Calculated properties

r2SCAN gives Nb$_{4}$MnGaSi$_{2}$ (niobium manganese gallium silicide) (space group I4/mcm, tetragonal) a mass density of 7.36 g/cm³, an E$_{hull}$ (compound itself excluded from the hull) of 78 meV atom⁻¹, a cohesive energy E$_{c}$ of 5.67 eV per atom and a density of states at the Fermi level of 0.50 per eV per atom.
HSE06 predicts that Hg$_{3}$GaF$_{6}$ (mercury gallium fluoride) (space group R$\bar{3}$m, rhombohedral) has a computed minimum direct band gap of 2.64 eV.
r2SCAN predicts that CuScHf$_{2}$N$_{4}$ (copper scandium hafnium nitride) (space group P$\bar{3}$m1, trigonal) has a V/N of 12.5 Å^3/atom.
HSEsol predicts that Ag$_{7}$Al$_{7}$Te$_{32}$Tl$_{2}$Zn$_{16}$ (space group Cm, monoclinic) has a computed band-gap energy of 1.47 eV.
DD-r2SCANH with spin-orbit coupling gives Cd$_{2}$Cu$_{2}$GeS$_{10}$Zn$_{5}$ (space group Pmm2, orthorhombic) a lowest direct band-to-band transition energy minus band gap in DD-r2SCANH of 0.00 eV.
r2SCAN+rVV10 predicts that the (201) surface of Li$_{2}$MgCl$_{4}$ (lithium magnesium chloride) (space group Cmmm, orthorhombic) has an ionization potential of 7.68 eV.
r2SCAN predicts that AsSe$_{3}$Si$_{2}$Zr$_{3}$(001) (space group Pmmn, orthorhombic) has an electron work function of 4.76 eV.
r2SCAN predicts that the (100) surface of Sr2ZnO3 (space group C2/c) has a surface energy σ of 0.89 J/m2.
HSE06 predicts that B$_{5}$C$_{2}$N$_{5}$ (space group Cc, monoclinic) has a computed minimum direct band gap of 1.85 eV.
r2SCANh gives Y16MnGa15O48 (space group P-1) a mass density of 6.26 g/cm³ and an E$_{hull}$ (compound itself excluded from the hull) of 32 meV atom⁻¹.
PBEsol gives the (112) surface of TiTaAl2 (space group I4/mmm) an electron work function of 4.55 eV.
r2SCAN gives the (11$\bar{2}$0) surface of Zr-Ru-Os-Al compound Zr$_{6}$Ru$_{6}$OsAl (space group R$\bar{3}$, rhombohedral) an electron work function of 3.73 eV.